{"formula": "Ca2PdGe3", "sg": "P6/mmm", "xc": "r2SCAN", "ε2 at 3 eV excluding the intraband (Drude) term": 14, "ε2 at 5 eV excluding the intraband (Drude) term": 7.2}
{"formula": "Y2HfRh2", "sg": "P4/mbm", "xc": "r2SCAN", "ε2 at 0.5 eV excluding the intraband (Drude) term": 71, "ε2 at 0.75 eV excluding the intraband (Drude) term": 51, "ε2 at 1 eV excluding the intraband (Drude) term": 42, "ε2 at 1.25 eV excluding the intraband (Drude) term": 36, "ε2 at 1.5 eV excluding the intraband (Drude) term": 25, "ε2 at 2 eV excluding the intraband (Drude) term": 18}
{"formula": "Sc4PtCu3", "sg": "P4/mmm", "xc": "r2SCAN", "ε2 at 0.5 eV excluding the intraband (Drude) term": 74, "ε2 at 0.75 eV excluding the intraband (Drude) term": 24, "ε2 at 1 eV excluding the intraband (Drude) term": 12, "ε2 at 1.25 eV excluding the intraband (Drude) term": 9.3, "ε2 at 1.5 eV excluding the intraband (Drude) term": 7.6, "ε2 at 2 eV excluding the intraband (Drude) term": 6.9}
{"formula": "CaAgAl4", "sg": "Cmcm", "xc": "r2SCAN", "ε2 at 3 eV excluding the intraband (Drude) term": 15, "ε2 at 5 eV excluding the intraband (Drude) term": 3.8}
{"formula": "Sr2NiPt3Sb4", "sg": "P-4m2", "xc": "r2SCAN", "ε2 at 0.5 eV excluding the intraband (Drude) term": 57, "ε2 at 0.75 eV excluding the intraband (Drude) term": 35, "ε2 at 1 eV excluding the intraband (Drude) term": 25, "ε2 at 1.25 eV excluding the intraband (Drude) term": 25, "ε2 at 1.5 eV excluding the intraband (Drude) term": 13, "ε2 at 2 eV excluding the intraband (Drude) term": 10}
{"formula": "Ta3Nb4Au2", "sg": "C2/m", "xc": "r2SCAN", "ε2 at 0.5 eV excluding the intraband (Drude) term": 137, "ε2 at 0.75 eV excluding the intraband (Drude) term": 85, "ε2 at 1 eV excluding the intraband (Drude) term": 54, "ε2 at 1.25 eV excluding the intraband (Drude) term": 38, "ε2 at 1.5 eV excluding the intraband (Drude) term": 31, "ε2 at 2 eV excluding the intraband (Drude) term": 24}
{"formula": "Fe7Al2", "sg": "P-3m1", "xc": "r2SCAN", "ε2 at 0.5 eV excluding the intraband (Drude) term": 46, "ε2 at 0.75 eV excluding the intraband (Drude) term": 37, "ε2 at 1 eV excluding the intraband (Drude) term": 30, "ε2 at 1.25 eV excluding the intraband (Drude) term": 24, "ε2 at 1.5 eV excluding the intraband (Drude) term": 19, "ε2 at 2 eV excluding the intraband (Drude) term": 18}
{"formula": "YThPd6", "sg": "P4/mmm", "xc": "r2SCAN", "ε2 at 3 eV excluding the intraband (Drude) term": 25, "ε2 at 5 eV excluding the intraband (Drude) term": 11}